compound  system  theory  remark  result
monoclinic zirconium dioxide  Zr interstitial, charge +1, spin 1/2, about C1 symmetry, nucleus: Zr with 7 O at 2.13 to 2.29 Å and 1 Zr at 2.76 Å, 2.76 Å from the atom with the most spin  HSE06  hardly checked against measurements for such a metal; much of the isotropic part may be the PAW potential's error; the isotropic part is numerically unsure by about 3 MHz; the orbital term is left out, and may be large; the isotropic part lacks core polarization  smallest-magnitude principal value of the ⁹¹Zr hyperfine tensor -7.76 MHz; intermediate-magnitude principal value of the ⁹¹Zr hyperfine tensor 8.51 MHz; largest-magnitude principal value of the ⁹¹Zr hyperfine tensor -42.2 MHz
gaseous Mo(CO)3(PMe3)  name: tricarbonyl(trimethylphosphine)molybdenum  ωB97M-V//ωB97X-D3(BJ)  -  Mo 4d character of the orbital vacated on vertical ionization 69 %; O 2p character of the orbital vacated on vertical ionization 16 %; C 2p character of the orbital vacated on vertical ionization 12 %; root-mean-square orbital radius r$_{rms}$ of the electron removed by vertical ionization 1.8 Å
Si(100)-p(2×2) (clean, buckled dimers)  band of the skeletal bend at N bonded to two C and Si (mixed with the motion of the slab's own bonds; the higher in wavenumber of 2 such; one mode per cell) at the reacting site after the step Hf(NEtMe)4 → Hf(NEtMe)3* + NEtMe*, supercell cross-section 1.2 nm²  rev-vdW-DF2  not checked against measurements; the product may have lower forms; less sure, as it couples to atoms that were held  IR intensity per cell with the field normal to the surface 0.5 km/mol
wurtzite indium(III) nitride  Al atom occupying an In lattice site, μ$_i$ = μ$_i$(pure element) for every species  HSE06  an unsure finite-size correction; not checked against measurements  formation energy with the Fermi level at midgap -2.60 eV; lowest-formation-energy charge state at midgap 0.00 e; E$_{form}$ at the VBM (q = 0) -2.60 eV
gas-phase reaction SnMe3(O2CH) → SnMe3 + O2CH  -  r²SCAN-D4//PBE0-D3(BJ)  not checked against measurements  bond dissociation enthalpy at 298 K 371.2 kJ mol⁻¹
the gas-phase ligand exchange RhCl(CO)2 + SiH(CH3)3 → RhH(CO)2 + SiCl(CH3)3  -  ωB97X-D3(BJ)  -  distance between the Rh and Cl atoms of the reacting bond in the first reactant 2.24 Å; MBO of the reacting Rh–Cl bond in reactant 1 0.84; q(Rh) (Hirshfeld, reactant 1) 0.27 e; length of the reacting Si–H bond in the second reactant 1.49 Å; Mayer bond order of the reacting Si-H bond in the second reactant 0.94; silicon partial charge in reactant 2 (Hirshfeld scheme) 0.36 e
near-interfacial nitrogen vacancy in the Al$_2$O$_3$/GaN(0001) system  4.1 Å into the GaN from interface 1, the Ga face, (0001), of GaN against Al2O3, total charge +2, reaction: H in the N vacancy → the vacancy + H on a nearby anion  r2SCAN  one path at one site in one model; the products have a lower arrangement; not checked against measurements  reverse barrier 0.92 eV; E$_{FS}$ − E$_{IS}$ 1.35 eV
diffusion of the interstitial H along the Σ5 (310)[001] symmetric tilt grain boundary in CsCl-type RhAl  -  RPBE  not checked against measurements  E$_m$ along [001] 0.24 eV; E$_m$ along [1$\bar{3}$0] 1.10 eV; migration barrier along the easiest direction, referenced to bulk -0.09 eV; migration barrier in the easiest direction minus the bulk's, plus the segregation energy -1.39 eV